Calculated properties

DFT-r2SCAN predicts that spinel Al₂HgS₄ (at a temperature of 300 K) has a median phonon mean free path for heat conduction of 12 nm, a thermal-conductivity-weighted median phonon group velocity of 2.5 km/s and a median τ of heat-carrying phonons of 6.3 ps.

DFT-HSE06 predicts that TiP₂S₆ (Fdd2) has an ε∞ of 5.06, an optical index n of 2.25, an optical anisotropy Δn of 0.508, a sub-bandgap reflectance of 0.148 and an electronic polarisability of 32.6 Å³ per formula unit.

HSE06+SOC gives p-type conduction in Zn₃Sr₂O₅ (Immm) a Seebeck coefficient S at T = 600 K and doping concentration 1e+18 cm⁻³ of 694 μV/K, a Seebeck coefficient S at T = 600 K and doping concentration 1e+19 cm⁻³ of 496 μV/K, a Seebeck coefficient S at T = 600 K and doping concentration 1e+20 cm⁻³ of 298 μV/K and a Seebeck coefficient S at T = 600 K and doping concentration 1e+21 cm⁻³ of 107 μV/K.

r2SCAN+SOC predicts that p-type conduction in Al₄MgO₇ (C2/c) has a maximum S²σ/τ at 300 K of 6.3 ×10¹⁰ W/(m K² s), a maximum S²σ/τ at 600 K of 9.3 ×10¹⁰ W/(m K² s) and a maximum S²σ/τ at 900 K of 11 ×10¹⁰ W/(m K² s).

r2SCAN+SOC gives n-type carriers in Sc₂O₂S (scandium oxysulphide) (P6₃/mmc) a Seebeck coefficient S at T = 900 K and doping concentration 1e+18 cm⁻³ of -673 μV/K, a Seebeck coefficient S at T = 900 K and doping concentration 1e+19 cm⁻³ of -475 μV/K, a Seebeck coefficient S at T = 900 K and doping concentration 1e+20 cm⁻³ of -280 μV/K and a Seebeck coefficient S at T = 900 K and doping concentration 1e+21 cm⁻³ of -110 μV/K.

r2SCAN+U predicts that NiLi₂O₃ (C2/m) (at a temperature of 300 K) has a median phonon mean free path for heat conduction of 25 nm, a thermal-conductivity-weighted median phonon group velocity of 4.7 km/s and a median τ of heat-carrying phonons of 4.9 ps.

r2SCAN+rVV10 predicts that In₃SbS₂ (Pmn2₁) has a formation enthalpy of -0.44 eV/atom.

DFT-HSE06 gives Ga₂Ag₂Te₃Se (C2) an ε∞ of 8.41, an optical index n of 2.90, an optical anisotropy Δn of 0.011, a sub-bandgap reflectance of 0.237 and an electronic polarisability of 39.0 Å³ per formula unit.